Computed values

According to HSE06 with independent particles, rhombohedral caesium trifluoride in R3̄m (wavelength: 193) has an ε∞ (HSE06-IPA) of 3.21.

At the HSE06 with independent particles level, tetragonal PdRb₅O₂Te in P4/mmm shows an ε∞ (HSE06-IPA) of 3.58 and a HSE06 absorption coefficient at 248 nm of 38.37 per μm.

At the HSE06 with independent particles level, hexagonal TaNaO₂ in P6̄m2 (wavelength: 589) shows an ε∞ (HSE06-IPA) of 6.23.

At the HSE06 with independent particles level, orthorhombic CsKrF₃ in Cmmm (wavelength: 193) shows an ε∞ (HSE06-IPA) of 2.61.

At the HSE06 with independent particles level, tetragonal Ge₂Si in P4₃2₁2 (wavelength: 589) shows an ε∞ (HSE06-IPA) of 18.88.

At the HSE06 with independent particles level, rhombohedral ScSiTe₃ in R3̄ (wavelength: 500) shows an ε∞ (HSE06-IPA) of 9.57.